{"compound": "SrNb2O6", "space_group": "P21/c", "system": "W on Nb's site, site 4e at 0.01 0.53 0.14", "method": "r2SCAN with HSE06 band edges", "transition level ε(0/+) measured from the VBM [eV]": 4.08, "transition level ε(0/+) measured down from the CBM [eV]": 0.45}
{"compound": "ZnGa3ON3", "space_group": "No. 1", "system": "oxygen-on-nitrogen antisite, Wyckoff site 1a, x = 0.15, y = 0.33, z = 0.44", "method": "r2SCAN with HSE06 band edges", "transition level ε(0/+) measured from the VBM [eV]": 2.58}
{"compound": "Cu4SnP10", "space_group": "No. 160", "system": "hydrogen interstitial defect", "method": "HSE06 hybrid DFT", "remark": "further charges may be stable", "transition level ε(-/+) measured from the VBM [eV]": 0.96, "transition level ε(-/+) measured down from the CBM [eV]": 0.08}
{"compound": "marcasite-type iron diselenide", "space_group": "No. 58", "system": "fluorine replacing selenium", "method": "HSE06 hybrid DFT", "transition level ε(-/0) measured from the VBM [eV]": 1.08, "transition level ε(-/0) measured down from the CBM [eV]": 0.51, "transition level ε(2-/-) measured from the VBM [eV]": 1.43, "transition level ε(2-/-) measured down from the CBM [eV]": 0.16}
{"compound": "BaHf2O5", "space_group": "No. 12", "system": "niobium replacing hafnium, 4i position, fractional coordinates 0.46, 0, 0.29", "method": "r2SCAN with HSE06 band edges", "transition level ε(0/+) measured from the VBM [eV]": 3.94, "transition level ε(0/+) measured down from the CBM [eV]": 1.17, "transition level ε(-/0) measured from the VBM [eV]": 4.48, "transition level ε(-/0) measured down from the CBM [eV]": 0.63}
{"compound": "Cu2MgGeTe4", "space_group": "No. 121", "system": "antimony replacing germanium", "method": "HSE06 hybrid DFT", "transition level ε(0/+) measured from the VBM [eV]": 0.46, "transition level ε(0/+) measured down from the CBM [eV]": 0.42}
{"compound": "antiperovskite Ca3BiN", "system": "interstitial nitrogen", "method": "DD-RSH-CAM", "transition level ε(0/+) measured from the VBM [eV]": 0.60, "transition level ε(0/+) measured down from the CBM [eV]": 0.48, "transition level ε(-/0) measured from the VBM [eV]": 0.77, "transition level ε(-/0) measured down from the CBM [eV]": 0.31}
{"compound": "M-type LuTaO4", "space_group": "C2/c", "system": "O vacancy, site 8f at 0.25 0.47 0.22", "method": "HSE06 hybrid DFT", "transition level ε(2-/-) measured from the VBM [eV]": 5.56, "transition level ε(2-/-) measured down from the CBM [eV]": 0.16}
{"compound": "BiScTe3", "space_group": "R3m", "system": "Zr on Sc's site", "method": "HSE06 hybrid DFT", "transition level ε(0/+) measured from the VBM [eV]": 0.92, "transition level ε(0/+) measured down from the CBM [eV]": 0.37}
{"compound": "CaGa2P2", "space_group": "P63/mmc", "system": "Se on P's site", "method": "HSE06 hybrid DFT", "transition level ε(0/+) measured from the VBM [eV]": 0.64, "transition level ε(0/+) measured down from the CBM [eV]": 0.12}
{"compound": "stannous oxide", "space_group": "No. 31", "system": "lithium replacing tin", "method": "r2SCAN+rVV10 with HSE06 band edges", "remark": "further charges may be stable", "transition level ε(-/+) measured from the VBM [eV]": 0.14}
{"compound": "Cu2HgSnTe4", "space_group": "No. 121", "system": "antimony replacing tin", "method": "HSE06 hybrid DFT", "transition level ε(0/+) measured from the VBM [eV]": 0.30, "transition level ε(0/+) measured down from the CBM [eV]": 0.09}
{"compound": "MgAl2TiO6", "space_group": "No. 146", "system": "cobalt replacing magnesium", "method": "r2SCAN with HSE06 band edges", "transition level ε(2+/3+) measured from the VBM [eV]": 0.48}
{"compound": "Sc2GeSe4", "space_group": "No. 227", "system": "hydrogen interstitial defect", "method": "DD-RSH-CAM", "transition level ε(-/+) measured from the VBM [eV]": 0.23, "transition level ε(-/+) measured down from the CBM [eV]": 1.04}
{"compound": "cubic BAs", "space_group": "F-43m", "system": "interstitial H", "method": "HSE06 hybrid DFT", "transition level ε(0/+) measured from the VBM [eV]": 0.68, "transition level ε(0/+) measured down from the CBM [eV]": 1.15, "transition level ε(-/0) measured from the VBM [eV]": 1.03, "transition level ε(-/0) measured down from the CBM [eV]": 0.80}
{"compound": "stannite CuZn2InS4", "system": "copper vacancy defect", "method": "DD-RSH-CAM", "transition level ε(-/0) measured from the VBM [eV]": 1.09, "transition level ε(-/0) measured down from the CBM [eV]": 1.61}
{"compound": "Sm3Au3Bi4", "space_group": "No. 220", "system": "interstitial bismuth", "method": "HSE06 hybrid DFT", "remark": "4f levels left out", "transition level ε(2+/3+) measured from the VBM [eV]": 0.31, "transition level ε(2+/3+) measured down from the CBM [eV]": 0.46, "transition level ε(+/2+) measured from the VBM [eV]": 0.33, "transition level ε(+/2+) measured down from the CBM [eV]": 0.44}
{"compound": "HgZn2Te3", "space_group": "No. 9", "system": "interstitial zinc", "method": "r2SCAN+rVV10 with HSE06 band edges", "remark": "further charges may be stable", "transition level ε(0/2+) measured from the VBM [eV]": 0.74, "transition level ε(0/2+) measured down from the CBM [eV]": 0.69}
{"compound": "LaV2O6(IO3)", "space_group": "No. 57", "system": "oxygen vacancy defect, 4d site at (0.48, 1.0, 0.25)", "method": "DD-RSH-CAM", "remark": "further charges may be stable", "transition level ε(0/2+) measured from the VBM [eV]": 2.60, "transition level ε(0/2+) measured down from the CBM [eV]": 2.71, "transition level ε(-/0) measured down from the CBM [eV]": 1.81}
{"compound": "SrWON2", "space_group": "No. 1", "system": "manganese replacing tungsten, Wyckoff site 1a, x = 0.1, y = 0.16, z = 0.61", "method": "r2SCAN with HSE06 band edges", "remark": "further charges may be stable", "transition level ε(-/+) measured from the VBM [eV]": 0.48}
{"compound": "Ga4SiO8", "space_group": "No. 12", "system": "interstitial oxygen", "method": "HSE06 hybrid DFT", "transition level ε(+/2+) measured from the VBM [eV]": 0.63, "transition level ε(+/2+) measured down from the CBM [eV]": 3.96}
{"compound": "ZB gallium(III) arsenide", "system": "phosphorus replacing gallium", "method": "HSE06 hybrid DFT", "transition level ε(+/2+) measured from the VBM [eV]": 0.62, "transition level ε(+/2+) measured down from the CBM [eV]": 0.73, "transition level ε(0/+) measured from the VBM [eV]": 0.92, "transition level ε(0/+) measured down from the CBM [eV]": 0.43}
{"compound": "CdSb-type zinc monoantimonide", "system": "tellurium replacing antimony", "method": "HSE06 hybrid DFT", "transition level ε(-/+) measured from the VBM [eV]": 0.35, "transition level ε(-/+) measured down from the CBM [eV]": 0.27}
{"compound": "rhombohedral LAO", "system": "fluorine replacing oxygen paired with an aluminum vacancy defect", "method": "PBE0", "remark": "the host may rearrange around F_O–v_Al(+1); a level of F_O–v_Al may be missing", "transition level ε(2-/+) measured from the VBM [eV]": 1.43}
{"compound": "chalcopyrite CuBSe2", "system": "hydrogen interstitial defect", "method": "HSE06 hybrid DFT", "transition level ε(-/+) measured from the VBM [eV]": 0.45, "transition level ε(-/+) measured down from the CBM [eV]": 1.94}
{"compound": "Sr2(NO3)(OH)3", "space_group": "No. 189", "system": "interstitial strontium", "method": "r2SCAN with HSE06 band edges", "remark": "further charges may be stable", "transition level ε(0/+) measured from the VBM [eV]": 2.99, "transition level ε(0/+) measured down from the CBM [eV]": 1.75}
{"compound": "wurtzite CdSe", "space_group": "P63mc", "system": "Cr on Cd's site", "method": "DD-RSH-CAM", "transition level ε(0/+) measured from the VBM [eV]": 0.23, "transition level ε(0/+) measured down from the CBM [eV]": 1.87, "measured": "CdSe (P63mc): defect level above the valence band = 0.64 eV (for Cr, donor (0/+), substitutional on cation site), defect level above the valence band = 0.64 eV (for Cr, single donor (0/+))"}
{"compound": "aluminium tantalate", "space_group": "No. 109", "system": "tungsten replacing tantalum", "method": "r2SCAN with HSE06 band edges", "transition level ε(0/+) measured from the VBM [eV]": 2.93, "transition level ε(0/+) measured down from the CBM [eV]": 1.34, "transition level ε(-/0) measured from the VBM [eV]": 3.92, "transition level ε(-/0) measured down from the CBM [eV]": 0.35}
{"compound": "Mg2ZnP2", "space_group": "No. 156", "system": "interstitial magnesium", "method": "r2SCAN with HSE06 band edges", "remark": "further charges may be stable", "transition level ε(0/2+) measured from the VBM [eV]": 1.17, "transition level ε(0/2+) measured down from the CBM [eV]": 0.48}
{"compound": "YSbS3", "space_group": "No. 11", "system": "tin replacing antimony", "method": "HSE06 hybrid DFT", "transition level ε(0/+) measured from the VBM [eV]": 0.17, "transition level ε(0/+) measured down from the CBM [eV]": 1.22, "transition level ε(-/0) measured from the VBM [eV]": 0.28, "transition level ε(-/0) measured down from the CBM [eV]": 1.10}
{"compound": "BaSbO(BO3)", "space_group": "No. 62", "system": "barium-on-antimony antisite", "method": "r2SCAN with HSE06 band edges", "transition level ε(-/3+) measured from the VBM [eV]": 1.50, "transition level ε(-/3+) measured down from the CBM [eV]": 3.33}
{"compound": "monoclinic ZrO2", "space_group": "P21/c", "system": "Cl on O's site next to Sr on Zr's site", "method": "HSE06 hybrid DFT", "transition level ε(3+/4+) measured from the VBM [eV]": 0.33, "transition level ε(3+/4+) measured down from the CBM [eV]": 4.96, "transition level ε(2-/-) measured from the VBM [eV]": 5.07, "transition level ε(2-/-) measured down from the CBM [eV]": 0.22}